Computed values

Within LDA, ordered AlAs0.75Sb0.25 (Pmm2, orthorhombic) (remark: without LO-TO splitting) is found to have a highest optical phonon frequency at Γ of 380 1/cm.
Within revPBE+D3, SrSnO3 (Imma, orthorhombic) is found to have a lowest zone-centre optic mode frequency (negative when imaginary) of 65.29 1/cm.